Simulation summary

Compound & Symmetry & System & Theory & Remark & Result \\
\hline
ordered Ge0.5Si0.5O2(110) & C222_1, orthorhombic & 5.1 Å film & LDA & doubtful: it includes the strain energy of another functional's geometry & γ_surf 0.65 J/m^2 \\
AlGa2InS6 & Cm, monoclinic & freestanding sheet, 2 layers & HSE06@PBE & doubtful: the k-points may have missed a band edge, or a crossing of bands & calculated minimum direct energy gap 1.924 eV \\